DFT results

We ran DFT (r2SCAN) on Ca3Zn3Te2O12 (Ia-3d) and found that its mean Bader basin volume (Ca) is 11.6 Å³, its mean Bader basin volume (Zn) is 10.7 Å³, its mean Bader basin volume (Te) is 8.5 Å³ and its mean Bader basin volume (O) is 13.7 Å³.
We ran DFT (r2SCAN) on SrSn (Cmcm) and found that its mean Bader basin volume (Sr) is 22.8 Å³ and its mean Bader basin volume (Sn) is 47.0 Å³.
We ran DFT (r2SCAN) on CaAgScS3 (calcium silver scandium sulfide) (No. 11) and found that its mean Bader basin volume (Ag) is 17.6 Å³, its mean Bader basin volume (Ca) is 13.7 Å³, its mean Bader basin volume (Sc) is 10.3 Å³ and its mean Bader basin volume (S) is 27.2 Å³.
We ran r2SCAN+rVV10 on CsLa2CuS4 (Cmcm) and found that its mean Bader basin volume (Cs) is 34.9 Å³, its mean Bader basin volume (La) is 21.3 Å³, its mean Bader basin volume (Cu) is 14.3 Å³ and its mean Bader basin volume (S) is 30.8 Å³.
We ran DFT (r2SCAN) on La2PdAu3Ga4 intermetallic (No. 115) and found that its mean Bader basin volume (La) is 22.3 Å³, its mean Bader basin volume (Pd) is 21.2 Å³, its mean Bader basin volume (Au) is 25.5 Å³ and its mean Bader basin volume (Ga) is 15.7 Å³.
When LiTbS2 (lithium terbium sulfide) (No. 166) is calculated with DFT (r2SCAN), the mean Bader basin volume (Li) is 4.0 Å³, the mean Bader basin volume (Tb) is 15.7 Å³ and the mean Bader basin volume (S) is 31.4 Å³.
When Ca2FeCoB2 (calcium iron cobalt boride) (No. 115) is calculated with r2SCAN+rVV10, the mean Bader basin volume (Ca) is 21.1 Å³, the mean Bader basin volume (Fe) is 11.9 Å³, the mean Bader basin volume (Co) is 12.3 Å³ and the mean Bader basin volume (B) is 16.1 Å³.
We ran r2SCAN+rVV10 on C15H10F5NO (No. 9) and found that its mean Bader basin volume (C) is 8.9 Å³, its mean Bader basin volume (H) is 6.4 Å³, its mean Bader basin volume (O) is 17.9 Å³, its mean Bader basin volume (N) is 13.1 Å³ and its mean Bader basin volume (F) is 15.8 Å³.
When Ti2GeO6 (No. 72) is calculated with DFT (r2SCAN), the mean Bader basin volume (Ti) is 8.6 Å³, the mean Bader basin volume (Ge) is 8.0 Å³ and the mean Bader basin volume (O) is 20.8 Å³.
When La4Cu3Sb8 (lanthanum copper antimonide) (No. 115) is calculated with r2SCAN+rVV10, the mean Bader basin volume (La) is 22.7 Å³, the mean Bader basin volume (Cu) is 15.2 Å³ and the mean Bader basin volume (Sb) is 31.8 Å³.
When Rh2CuGa intermetallic (No. 123) is calculated with DFT (r2SCAN), the mean Bader basin volume (Rh) is 15.6 Å³, the mean Bader basin volume (Cu) is 10.4 Å³ and the mean Bader basin volume (Ga) is 10.6 Å³.
We ran DFT (r2SCAN) on BaZn4Sn3 intermetallic (No. 123) and found that its mean Bader basin volume (Ba) is 28.0 Å³, its mean Bader basin volume (Zn) is 19.0 Å³ and its mean Bader basin volume (Sn) is 29.5 Å³.